Simulation summary

r2SCAN on HSE06 geometries gives the magnesium–oxygen complex (Mg_B–O_N) in hexagonal boron nitride (at the measured lattice, charge +1, spin 1/2, about Cs symmetry, nucleus: B with 3 N at 1.44 to 1.45 Å, 3.76 Å from the atom with the most spin, mean of 2 alike) (remark: in a test radical the isotropic part was over 25% off the all-electron value) an a_iso(¹¹B) of 3.76 MHz and an A_dip(¹¹B) (A∥ = A_iso + 2A_dip) of 0.90 MHz.